{"compound": "CuGa4MnSe8", "space_group": "R3m", "system": "+1.5% equibiaxial strain in (0001)", "method": "SevenNet-0 (machine-learned potential)", "volume per atom [A^3/atom]": 22}
{"compound": "BaSrS2O8", "space_group": "P-3m1", "method": "r2SCAN meta-GGA", "volume per atom [A^3/atom]": 17}